Ru2NiAl2 (I4mm) by DFT (PBEsol) → formation energy from the elements -0.41 eV/atom
Co6HfGe6 (P6/mmm, No. 191) by r²SCAN+rVV10 (remark: doubtful: it includes the strain energy of another functional's geometry) → formation energy from the elements -0.20 eV/atom
Zn6La2Ca (P6/mmm, No. 191) by mBEEF (remark: doubtful: it includes the strain energy of another functional's geometry) → formation energy from the elements -0.34 eV/atom
CuAgPb2S2F2 (P-4m2, No. 115) by rSCAN (remark: doubtful: it includes the strain energy of another functional's geometry) → formation energy from the elements -1.15 eV/atom
Ni3Ir7 (C2/m, No. 12) by SevenNet-0 (machine-learned potential) → formation energy from the elements 0.02 eV/atom
ordered MgS0.25Se0.5Te0.25 (I-42m, No. 121) by PET-OMat-S (machine-learned potential) → formation energy from the elements -1.19 eV/atom
Cd2AgCu3Si2S4Te4 (C2, No. 5) by r²SCAN+D4 (remark: doubtful: it includes the strain energy of another functional's geometry) → formation energy from the elements -0.38 eV/atom
GaAgMg2SeS3 (Cm, No. 8) by DFT (PBEsol) → formation energy from the elements -0.93 eV/atom